At the LDA level, a (11-20) slab of CaHgO2 (P6_3/mmc) (film 3.6 angstroms in thickness) (remark: doubtful: it includes the strain energy of another functional's geometry) shows a surface energy of 0.6 J/m².